Calculated properties

Task: estimate the HSE06+D3(BJ) result for Ti2WS2Te4 [P3m1] (same cell size and shape as WMo2S2Te4).
Answer: theoretical VBM–CBM gap 0.0 eV

Task: estimate the r²SCAN result for Rh3YB2 [P6/mmm].
Answer: elastic modulus C33 325.1 GPa, elastic modulus C44 108.3 GPa, Hill-averaged Poisson ratio 0.280, polycrystalline longitudinal sound velocity 6.542 km s⁻¹, isotropic aggregate VS 3.618 km s⁻¹ and elastic-constant Debye temperature TD 509.0 K